Calculated properties

Task: estimate the HSE06 result for the (O<sub>As</sub>–As<sub>Ga</sub>) defect complex in zinc-blende GaAs (space group #216) (charge 0, spin 1/2, about C3v symmetry, nucleus: Ga with 4 As at 2.45 to 2.46 Å, 11.96 Å from the atom with the most spin, mean of 3 alike) (remark: this charge is never the stable one; the cell is far too small for this state; rough, as it's sensitive to the k-mesh; the isotropic part lacks core polarization).
Answer: smallest-magnitude principal value of the ⁶⁹Ga hyperfine tensor 56.2 MHz, middle principal value of A(⁶⁹Ga) by magnitude 56.5 MHz and principal value of A(⁶⁹Ga) with the greatest magnitude 58.0 MHz

Q: What does HSE06 give for As on N's site next to Cd on Ga's site in wurtzite GaN (space group P63mc) (charge 0, spin 1/2, about Cs symmetry, nucleus: Ga with 3 N at 1.92 to 1.94 Å and 1 As at 2.28 Å, 2.28 Å from the atom with the most spin) (remark: the isotropic part lacks core polarization)?
A: The smallest-magnitude principal value of the ⁶⁹Ga hyperfine tensor is -41.2 MHz, the middle principal value of A(⁶⁹Ga) by magnitude is -48.2 MHz and the principal value of A(⁶⁹Ga) with the greatest magnitude is -48.6 MHz.

Task: estimate the HSE06 result for Pt on Ga's site in β-Ga2O3 (space group C2/m) (charge 0, spin 1/2, on the Ga site with 6 O at a mean 2.00 Å, about C1 symmetry, nucleus: Ga with 6 O at 1.93 to 2.13 Å, 3.13 Å from the atom with the most spin) (remark: the isotropic part lacks core polarization).
Answer: smallest-magnitude principal value of the ⁶⁹Ga hyperfine tensor -16.3 MHz, middle principal value of A(⁶⁹Ga) by magnitude -16.8 MHz and principal value of A(⁶⁹Ga) with the greatest magnitude -17.1 MHz

Q: What does HSE06 give for the (O<sub>P</sub>–Cd<sub>Ga</sub>) defect complex in 3C-GaP (charge -1, spin 1/2, about C3v symmetry, nucleus: Ga with 4 P at 2.36 to 2.38 Å, 4.0 Å from the atom with the most spin, mean of 6 alike) (remark: this charge is never the stable one; probably depends on the cell's size; the isotropic part lacks core polarization)?
A: The smallest-magnitude principal value of the ⁶⁹Ga hyperfine tensor is 109 MHz, the middle principal value of A(⁶⁹Ga) by magnitude is 111 MHz and the principal value of A(⁶⁹Ga) with the greatest magnitude is 119 MHz.